Computed values

Crystal, Space group, Case, Theory, Remark, Result
MeOH adsorbed on β-Si3N4(0001) with 6.0 OH and 6.0 NH per nm², -, "adsorbed without dissociation, 0.67/nm²", HSE06-D3//r2SCAN+rVV10, "not checked against measurements; the surface is metastable, as it has a lower form", adsorption energy (negative if bound) -0.67 eV
gas-phase reaction ScMe3 → ScMe2 + Me, -, -, ωB97M-V//PBE0-D3(BJ), not checked against measurements, bond dissociation enthalpy (BDE) at 298 K 286.1 kJ mol⁻¹; ΔG_r at 298 K and 1 bar 249 kJ mol⁻¹; ΔG_r at 500 K and 1 bar 222 kJ mol⁻¹; ΔG_r at 700 K and 1 bar 195 kJ mol⁻¹
amorphous SiO₂ surface with an OH density of 4.1 nm⁻², -, "etch step (*O)3SiF + HCl(g) → (*O)2SiClF + *OH (HCl breaking the Si-O back bond), initial bond lengths at one Si site: Si–F 1.58 Å, Si–O 1.60, 1.61, 1.63 Å, cell area 1.45 nm²", ωB97M-V//r2SCAN+rVV10 with a CCSD(T) cluster correction, "r2SCAN+rVV10 missed its lab check on barriers; one patch of a glass that a learned potential made; one site of one small amorphous model; the reference surface relaxed to a lower form; the surface is metastable, as it has a lower form", barrier height measured from the adsorbed state 1.47 eV; energy of the transition state relative to the isolated reactants 1.21 eV; energy barrier for the back reaction 1.82 eV
gaseous CrBr3, -, name: chromium tribromide, binary-encounter-Bethe (BEB) theory on Hartree-Fock orbitals with an ωB97M-V threshold, not checked against measurements; its ionization threshold is unsure; Hartree-Fock's electronic state may differ from DFT's, ⟨σ_ion v⟩ for Maxwellian electrons at kT_e = 2 eV 3.2e-16 m³/s; ⟨σ_ion v⟩ for Maxwellian electrons at kT_e = 3 eV 3e-15 m³/s; ⟨σ_ion v⟩ for Maxwellian electrons at kT_e = 5 eV 2.1e-14 m³/s; ⟨σ_ion v⟩ for Maxwellian electrons at kT_e = 10 eV 1.1e-13 m³/s
gas-phase abstraction Al(CH3CH(CH3)O)(CH3)2 + OH → Al(CH3CH(CH2)O)(CH3)2 + H2O, -, -, PW6B95-D3(BJ)//ωB97X-D3(BJ), -, enthalpy of reaction at 298 K -61.1 kJ mol⁻¹
gas-phase reaction SiMe2 → SiMe + Me, -, -, a collision-limit estimate on r2SCAN-D4//PBE0-D3(BJ), not checked against measurements, "maximum possible log10 k∞ at 200 °C, k∞ in s⁻¹ -14.2; maximum possible log10 k∞ at 300 °C, k∞ in s⁻¹ -8.7; maximum possible log10 k∞ at 400 °C, k∞ in s⁻¹ -4.8"
cassiterite (SnO₂), -, "Cd-for-Sn substitution (Cd_Sn), chemical potentials referenced to the elemental phases", r2SCAN with HSE06 band edges, not checked against measurements, "defect formation enthalpy with the Fermi energy at midgap 5.80 eV; energetically most favorable charge state, Fermi level halfway between VBM and CBM -1 e"
thermal ALD of Rh on Rh(211) using CpRh(butadiene) followed by N₂H₄, -, "doses: 10 Pa for 2 s then 100 Pa for 10 s, with 5 s purges", a mean-field microkinetic model on rev-vdW-DF2 (worse than guessing on published processes), "this model missed its lab check; every site acts as a step edge in the model; the precursor already loosens a ligand as it lands; the model has no sink for the precursor's carbon, so any that stays limits growth; no sign that the precursor is stable; rests on which adsorbates are assumed to crowd each other; the precursor may go on decomposing, so the real window may end far lower; the film may be impure", "highest temperature of the ALD window, scanned from 50 to 400 °C 400 °C"
c-BN, -, "Ni interstitial defect (Niᵢ), electrically neutral, 1x10^20 defects/cc", r2SCAN + T-matrix and Boltzmann transport, "this method missed its lab check; rough, as a distortion around the defect is nearly unstable", lattice thermal conductivity κ_L at 300 K with the defect modeled as a massless force-constant perturbation 232 W/(m K)
a-InGaZnO (In:Ga:Zn = 1:4:1), -, "Ga atom (with a share of the trapped electrons; neighbours O at 1.91, 1.94, 2.10 and 2.25 Å; nearest metal Ga at 2.96 Å; 1.5 Å from the defect) at an O vacancy (charge 0; the missing O was bonded to 3 Ga; nearest metals Ga at 1.5 Å, Ga at 1.7 Å, Ga at 2.3 Å, Ga at 3.1 Å and Zn at 3.1 Å)", r2SCAN ΔSCF, not checked against measurements; a learned potential made the glass, Ga 2p core-level shift (CLS) from the mean Ga binding energy in the pristine film -0.46 eV
surface reaction CCHCHCHC(C)CHC_ads → CCHC(C)CHCHCC_ads + H_ads on Ru(0001) with 3.9 × 10¹⁴ cm⁻² of preadsorbed CO, -, in-plane cell area 1.02 nm², harmonic transition-state theory on optB88-vdW//rev-vdW-DF2, "the same calculation in rev-vdW-DF2 missed its lab check on clean surfaces' barriers; the barrier may be too high, as the path starts above the reactants' lowest state", "log10 k_f(200 °C) in s⁻¹ -2.5; log10 k_f(300 °C) in s⁻¹ 0.3; log10 k_f(400 °C) in s⁻¹ 2.3; log10(k_rev/s⁻¹) at 300 °C, per site at unit coverages 4.1"
monoclinic HfO2, P21/c, "Al on Hf's site, charge -1, no free-carrier scattering, 1e20 defects/cm³", r2SCAN + T-matrix and Boltzmann transport, this method missed its lab check on dopants that give free carriers; the defect's scattering is probably a little low; the host's anharmonic force constants fit less well than usual, avg. phonon-defect relaxation rate 1/τ_def (f = 1.5 THz) 3.1 ns⁻¹; avg. phonon-defect relaxation rate 1/τ_def (f = 2 THz) 10 ns⁻¹; avg. phonon-defect relaxation rate 1/τ_def (f = 3 THz) 54 ns⁻¹; avg. phonon-defect relaxation rate 1/τ_def (f = 4 THz) 70 ns⁻¹; avg. phonon-defect relaxation rate 1/τ_def (f = 6 THz) 75 ns⁻¹; avg. phonon-defect relaxation rate 1/τ_def (f = 8 THz) 120 ns⁻¹
a-InGaZnO (In:Ga:Zn = 1:1:2), -, "O atom (bonded to 2 In and 1 Zn; to 3 In and 1 Zn without the defect; 2.30 Å from the defect) at an O vacancy (charge +2; the missing O was bonded to 2 In and 2 Zn; nearest metals Zn at 2.0 Å, In at 2.4 Å, In at 2.4 Å, Zn at 3.0 Å and Ga at 3.4 Å)", r²SCAN, such values missed their lab check; a learned potential made the glass; includes a lasting rearrangement of the glass, C_Q (e²qQ/h) of ¹⁷O 6.23 MHz; electric-field-gradient (EFG) asymmetry η 0.35
the first transition state in the aqueous cleavage of the Si-Si bond of Si(OH)-Si under the dimer of a nine-atom cage cut from Si(100) and capped with H (a cluster model of silicon) by HF, -, "3 further explicit waters, etchant at 1 mol/L, associative path; at this point: Si-F forms and 2 H transfers", B3LYP-D4/C-PCM, -, internuclear distance of the scissile Si–Si bond to the leaving group 2.433 Å; magnitude of the imaginary wavenumber 501 cm⁻¹; silicon–fluorine separation along the forming bond 1.996 Å; attack angle relative to the bond to the leaving group 177 °
vapor-phase ligand metathesis of MoO₂I₂ with Si₂H₆ giving MoH(O)₂I and SiH₃SiH₂I, -, -, CCSD(T)//ωB97X-D3(BJ), not checked against measurements, enthalpy of reaction at 298 K 60.6 kJ mol⁻¹
single H2O inserted into amorphous In-Ga-Zn oxide (5:1:6 cation ratio) as an intact molecule or an OH pair, -, "Fermi level at the conduction band minimum, against water vapour", HSE06 (relaxed in HSE06), "a learned potential made the glass; not checked against measurements, and a related check on crystals missed; without dispersion", "standard deviation over sites beside voids of the formation energy (charge 0, as two hydroxyls) 0.34 eV; standard deviation over sites beside voids of the formation energy (charge 0, as a whole molecule) 0.36 eV"
gaseous BMeF2, -, name: difluoro(methyl)borane, CCSD(T)//ωB97X-D3(BJ), -, ionization energy without geometry relaxation 13.29 eV
amorphous oxide of In and Zn in the atomic ratio 5:1, -, "In atom (bonded to 5 O; 2.65 Å from the defect) at an O vacancy holding two H (charge +2; as one H on metal and a hydroxyl; the missing O was bonded to 3 In; nearest metals In at 2.1 Å, In at 2.1 Å, In at 2.3 Å, In at 3.4 Å and In at 3.6 Å)", LAK on r2SCAN geometries, "such values missed their lab check, which had only other elements; a learned potential made the glass; includes a lasting rearrangement of the glass", indium-115 quadrupolar coupling C_Q 251 MHz
RuAl, #221, "vacancy-assisted Ge migration, substituting for Al, as a complex with a vacant Al site", RPBE on r2SCAN geometries, not checked against measurements; a structure wasn't relaxed in its final electronic state; the vacancy wasn't relaxed in its final electronic state, solute–vacancy binding energy (positive = attractive) 0.10 eV
adsorbate-free Ir (111) facet, -, "surface Ir atom (bonded to H and 9 Ir, and to Si of the adsorbate; 0.1 Å above the adsorbate-free surface's top heavy atom; one of 2 alike) beside reacted SiH2Cl2 (split into Cl2Si (on Ir) and 2 × H (on Ir)), adsorbed at an areal density of 0.98/nm²", r2SCAN ΔSCF on r2SCAN+rVV10 geometries, "its lab check passed, but had no case like this; other products may be lower", BE(Ir 4f7/2) relative to the Fermi edge with single-line experimental calibration 60.62 eV; ΔBE(Ir 4f7/2) vs. the substrate peak -0.19 eV; initial-state component of the Ir 4f7/2 binding energy shift with respect to the substrate line -0.43 eV; relaxation contribution to the Ir 4f7/2 chemical shift with respect to the substrate peak 0.24 eV
a-InGaZnO₄ cooled at a rate of 3 × 10¹² K/s, -, "In atom (bonded to 6 O at 2.04 to 2.43 Å), pristine structure from quench run 5", r²SCAN, "such values missed their lab check, which had only other elements; a learned potential made the glass", indium-115 quadrupolar coupling C_Q -288 MHz; electric-field-gradient (EFG) asymmetry η 0.34
gaseous RhCp(CO)(OH2), -, name: aqua(carbonyl)(cyclopentadienyl)rhodium, r2SCAN-D4//ωB97X-D3(BJ), not checked against measurements; lacks the spin-orbit correction, E(neutral) − E(anion) at the optimised anion geometry (weakly bound fragments) 2.22 eV
periclase (MgO), -, "Bi-for-Mg substitution (Bi_Mg), under the most favourable growth conditions for the dopant, Δμ_Bi = 0 eV and Δμ_Mg = -3.81 eV relative to the elemental phases", r2SCAN with HSE06 band edges, an unsure finite-size correction; not checked against measurements, formation energy at the VBM for charge state +3 -2.83 eV; formation energy at the VBM for charge state +2 -1.52 eV
gas-phase reaction MoCl5 → MoCl4 + Cl, -, -, a collision-limit estimate on PBE0-D3(BJ), not checked against measurements, "maximum possible log10 k∞ at 200 °C, k∞ in s⁻¹ -3.1; maximum possible log10 k∞ at 300 °C, k∞ in s⁻¹ 0.3; maximum possible log10 k∞ at 400 °C, k∞ in s⁻¹ 2.7"